Simulation summary

Compound  Symmetry  Case  Functional  Remark  Result
AgCuGa2O4  P-6m2  (11-20) surface, 6.0 Å film  PBEsol  -  ⟨dNN⟩ 1.885 Å; slab thickness between the outermost nuclei 4.669 Å; smallest interatomic separation 1.830 Å
trigonal Al₅InN₆ (aluminum indium nitride)  P31m, no. 157  (10-10) surface plane, 14.4 Å thin film  PBE  -  ⟨dNN⟩ 1.891 Å; slab thickness between the outermost nuclei 13.29 Å; smallest interatomic separation 1.789 Å
monoclinic Nb₃MoS₈ (niobium molybdenum sulfide)  Cm, no. 8  isolated sheet, 1L  PBE+D3(BJ)  -  ⟨dNN⟩ 2.441 Å; distance between the outermost atomic planes 3.148 Å; lattice parameter along the a axis 3.275 Å; b-axis lattice constant 11.35 Å
orthorhombic IrNiSi₂ (iridium nickel silicide)  Pmn2₁, no. 31  (100) surface plane, 7.0 Å thin film  PBE  -  ⟨dNN⟩ 2.308 Å; slab thickness between the outermost nuclei 5.108 Å; smallest interatomic separation 2.245 Å
CoCu3  Pm-3m  (111) surface, 6.1 Å film  PBEsol  -  ⟨dNN⟩ 2.480 Å; slab thickness between the outermost nuclei 4.073 Å; smallest interatomic separation 2.456 Å
(010)-oriented monoclinic ordered In₀.₆Ga₀.₄As surface  Cm, no. 8  8.5 Å thin film  PBE  -  ⟨dNN⟩ 2.552 Å; slab thickness between the outermost nuclei 7.134 Å; smallest interatomic separation 2.460 Å
VSeTe  P-3m1  sheet, 2 layers  rev-vdW-DF2  -  ⟨dNN⟩ 2.561 Å; distance between the outermost atomic planes 9.752 Å; average layer-to-layer distance 6.303 Å
(100)-oriented tetragonal BVS₄ surface  I-4, no. 82  5.1 Å thin film  PBEsol  -  ⟨dNN⟩ 1.980 Å; slab thickness between the outermost nuclei 2.365 Å; smallest interatomic separation 1.948 Å
PdAu  R-3m  (11-20) surface, 7.2 Å film  PBE  -  ⟨dNN⟩ 2.776 Å; slab thickness between the outermost nuclei 5.680 Å; smallest interatomic separation 2.729 Å
(110)-oriented tetragonal MoGeSi surface  I4mm, no. 107  4.6 Å thin film  PBE  -  ⟨dNN⟩ 2.532 Å; slab thickness between the outermost nuclei 2.607 Å; smallest interatomic separation 2.480 Å
hexagonal SrAlSi (strontium aluminum silicide)  P-6m2, no. 187  (11-20) surface plane, 10.6 Å thin film  r2SCAN  -  ⟨dNN⟩ 2.747 Å; slab thickness between the outermost nuclei 9.070 Å; smallest interatomic separation 2.408 Å
(100)-oriented orthorhombic Nb₂CN surface  Imm2, no. 44  6.0 Å thin film  PBE  -  ⟨dNN⟩ 2.114 Å; slab thickness between the outermost nuclei 4.272 Å; smallest interatomic separation 2.025 Å
(110)-oriented cubic Nb surface  Im-3m, no. 229  11.7 Å thin film  PBE  -  ⟨dNN⟩ 2.796 Å; slab thickness between the outermost nuclei 9.153 Å; smallest interatomic separation 2.779 Å
monoclinic FeNbSe₄ (iron niobium selenide)  Cm, no. 8  isolated sheet, layer count 2  PBE+D3(BJ)  doubtful  ⟨dNN⟩ 2.440 Å; distance between the outermost atomic planes 9.677 Å; average layer-to-layer distance 6.275 Å
(001)-oriented cubic Ta surface  Im-3m, no. 229  4.9 Å thin film  PBEsol  -  ⟨dNN⟩ 2.722 Å; slab thickness between the outermost nuclei 2.853 Å; smallest interatomic separation 2.722 Å
CuCoAl2  P4/mmm  (110) surface, 6.0 Å film  LDA  -  ⟨dNN⟩ 2.424 Å; slab thickness between the outermost nuclei 4.164 Å; smallest interatomic separation 2.348 Å